Calculated properties

| formula | symmetry | method | density of states at the Fermi level [states/eV per atom] |
|---|---|---|---|
| tetragonal BiPb2PO6 | P4/mmm, #123 | DFT-r2SCAN | 0.144 |